Calculated properties

Within DFT (r2SCAN), SrEu2UO6 (P21/c) is found to have a magnetic polarization J of 1.03 T and a spin polarization of the density of states at the Fermi level of 100 %.
Ba2Pt7Al12 (No. 174) was studied in DFT (r2SCAN), where its average Bader volume per Ba atom equals 23.3 Å3, its average Bader volume per Pt atom equals 33.7 Å3 and its average Bader volume per Al atom equals 7.6 Å3.